DFT results

When orthorhombic KPH2 [Imm2] is calculated with DFT-LDA, the electron effective mass is 0.32 m_0.
We ran r2SCAN+D3(BJ) on In2Ga2PSb3 [Cm] and found that its electron effective mass is 0.03 m_0.
When triclinic ordered YClI1.5Br0.5 [P1] is calculated with r2SCAN+D3(BJ) (remark: doubtful), the electron effective mass is 1.39 m_0.
When GaAl2N3 [I-4m2] is calculated with MS2, the electron effective mass is 0.25 m_0.